1. Ag3TeS3 (space group P21/m), neutral sulfur vacancy (V_S) (site 1 of 3), 28-atom cell, from the pure elements: r2SCAN formation energy 0.72 eV
2. Pt7ScCa2P3 (space group I-4m2), neutral platinum vacancy (V_Pt) (site 1 of 4), 26-atom cell, from the pure elements: PBEsol formation energy 2.39 eV
3. ordered Hf0.75Zr0.25O2 (space group P-42m), neutral native hafnium interstitial (Hf_i), 24-atom cell, from the pure elements: SCAN+rVV10 (remark: doubtful: it includes the strain energy of another functional's geometry) formation energy 4.49 eV
4. Co2IrMo (space group P4/mmm), neutral iridium antisite on the molybdenum site (Ir_Mo), 32-atom cell, from the pure elements: PBEsol formation energy 1.02 eV
5. HgAuKS2 (space group P-1), neutral sulfur vacancy (V_S) (site 1 of 2), 30-atom cell, from the pure elements: HSE06 (remark: doubtful: it includes the strain energy of another functional's geometry) formation energy 1.41 eV
6. Cu2Pd5Sb (space group Fmmm), neutral antimony antisite on the palladium site (Sb_Pd) (site 2 of 3), 32-atom cell, from the pure elements: r2SCAN+SOC (remark: doubtful: it includes the strain energy of another functional's geometry) formation energy 0.54 eV
7. Al5N4P (space group I-4m2), neutral phosphorus vacancy (V_P), 50-atom cell, from the pure elements: r2SCAN+rVV10 formation energy -0.44 eV
8. TlLa2NaTe4 (space group P2/m), neutral native lanthanum interstitial (La_i), 32-atom cell, from the pure elements: optB88-vdW (remark: doubtful: it includes the strain energy of another functional's geometry) formation energy 0.34 eV
9. VWTa2S8 (space group Imm2), neutral sulfur vacancy (Vac_S) (site 2 of 4), 24-atom cell, from the pure elements: OFR2 (remark: doubtful: it includes the strain energy of another functional's geometry) formation energy 3.18 eV
10. ordered CdS0.8Se0.2 (space group R-3m), neutral selenium antisite on the cadmium site (Se_Cd) (site 3 of 3), 30-atom cell, from the pure elements: HSE06 (remark: doubtful: it includes the strain energy of another functional's geometry) formation energy 2.36 eV
11. Mo2WTaN4 (space group C2), neutral molybdenum vacancy (V_Mo) (site 1 of 2), 24-atom cell, from the pure elements: r2SCAN+SOC formation energy -1.55 eV
12. Pt4Zr3Sb4 (space group I-42m), neutral platinum vacancy (V_Pt), 33-atom cell, from the pure elements: MACE-MPA-0 (machine-learned potential) formation energy 2.38 eV
13. Ga3PAs2 (space group C2221), neutral arsenic antisite on the gallium site (As_Ga) (next to 2 As and 2 P), 24-atom cell, from the pure elements: mBEEF (remark: doubtful: it includes the strain energy of another functional's geometry) formation energy 2.56 eV
14. Ti7CN6 (space group C2/m), neutral nitrogen vacancy (V_N) (site 2 of 3), 42-atom cell, from the pure elements: r2SCAN formation energy 2.98 eV
15. PtRh2MgB (space group P4/mmm), neutral rhodium vacancy (V_Rh), 30-atom cell, from the pure elements: PBEsol formation energy 1.06 eV
16. CoFe4Ge2 (space group R-3m), neutral germanium vacancy (V_Ge), 28-atom cell, from the pure elements: MACE-MPA-0 (machine-learned potential) formation energy 1.49 eV